Calculated properties

[PBE] hafnium titanium molybdenum nitride (Hf2Ti3Mo3N8) in Pm: minimum first-shell distance around N = 2.074 angstrom, distance from N to its farthest first-shell neighbor = 2.545 angstrom